crystal & symmetry & functional & result \\
\hline
NaCa$_{2}$IO$_{6}$ & P2$_{1}$/c & r2SCAN meta-GGA & B$_{0}$ 88 GPa \\
SrCa$_{2}$Ag$_{4}$ & Immm & r2SCAN meta-GGA & bare Drude plasma energy 4.36 eV; smallest principal Drude plasma energy ħω_p 3.67 eV; lowest-energy plasmon 4.24 eV; width of the transparent region above the plasmon frequency 0.00 eV; Q$_{LSP}$ (−ε′/ε″) at 633 nm 1.0; percentage of solar radiation absorbed by an opaque slab 30 % \\
Fr$_{2}$MnBr$_{5}$ & I4mm & r2SCAN+U+rVV10 & average spin moment m$_{s}$ per Mn site including the moments it induces 4 μB \\
BaAgZnBi$_{2}$ & I-4m2 & r2SCAN+rVV10 & interband ε$_{2}$ averaged over 800–2500 nm 16 \\